Simulation summary

## amorphous SiO2 with 4.1 F atoms/nm², C atom (bonded to 3 H and C; one of 2 alike) of intact adsorbed Hf(MeCp)2Me(OMe), coverage 0.69 per nm²
r2SCAN ΔSCF on r2SCAN+rVV10 geometries results
remark: not checked against measurements; one small patch, and a learned potential made the glass; the surface is metastable, as it has a lower form; partly dissociated, with a bond stretched by over 18%
core-level C 1s binding-energy shift (relative to C bonded to 3 H and C in gaseous Hf(MeCp)2Me(OMe)): 0.23 eV
initial-state part of the C 1s shift (relative to C bonded to 3 H and C in gaseous Hf(MeCp)2Me(OMe)): 0.82 eV
final-state (screening) part of the C 1s shift (relative to C bonded to 3 H and C in gaseous Hf(MeCp)2Me(OMe)): -0.59 eV

## hydroxylated (-111) surface of monoclinic HfO2 with 2.3 terminal and 2.3 bridging OH groups per nm², C atom (in C4H11HfN2; bonded to 2 H, N and Hf) of the adsorbed product of the step O-Hf(NMe2)3* → O-Hf(NMe2)(NMeCH2)* + HNMe2 (earlier: Hf(NMe2)4 binds at O-H and loses NMe2 as HNMe2), coverage 0.76 per nm²
r2SCAN ΔSCF on r2SCAN+rVV10 geometries results
remark: not checked against measurements; the product may have lower forms
carbon 1s core-electron binding-energy shift relative to C bonded to 3 H and N in gaseous Hf(NMe2)4, averaged over 8 such atoms: -2.33 eV
initial-state contribution to the C 1s core-level binding-energy shift relative to C bonded to 3 H and N in gaseous Hf(NMe2)4, averaged over 8 such atoms: -0.57 eV
final-state part of the C 1s binding-energy shift vs. the mean of 8 C atoms bonded to 3 H and N in gas-phase Hf(NMe2)4: -1.76 eV

## Ru(0001)-(2×2) with 0.25 ML of O in hcp sites, C atom (bonded to N and 3 C; one of 2 alike) of intact adsorbed SiH2(NHtBu)2, coverage 0.57 per nm²
r2SCAN ΔSCF on r2SCAN+rVV10 geometries results
remark: not checked against measurements; at best metastable, as a reacted form is lower
core-level C 1s binding-energy shift (relative to C bonded to N and 3 C in gaseous SiH2(NHtBu)2, after adding the adsorbate-free surface's work function): -0.43 eV
initial-state part of the C 1s shift (relative to C bonded to N and 3 C in gaseous SiH2(NHtBu)2, after adding the adsorbate-free surface's work function): 1.07 eV
final-state (screening) part of the C 1s shift (relative to C bonded to N and 3 C in gaseous SiH2(NHtBu)2, after adding the adsorbate-free surface's work function): -1.50 eV